Simulation summary

BBiO₉Se₃ (space group P2₁/c); r2SCAN shifted to the HSE06 gap; onset of direct absorption at 1 per μm: 4.97 eV; theoretical onset above band gap: 0.25 eV; onset of direct absorption at 10 per μm: 5.27 eV; direct absorption at 589 nm: 0.00 per μm; efficiency of an ideal solar cell 0.5 μm thick by direct absorption: 0.0 %
LaCe2PbSn6 (space group Cmmm); DFT (r2SCAN); electrons per atom (filled shells, Ce 4f): 1.2; band centre from the Fermi level (filled shells, Ce 4f): -0.47 eV; electrons per atom (filled shells, Pb 6s): 1.6; band centre from the Fermi level (filled shells, Pb 6s): -8.50 eV; electrons per atom (filled shells, Pb 6p): 2.2; band centre from the Fermi level (filled shells, Pb 6p): -2.67 eV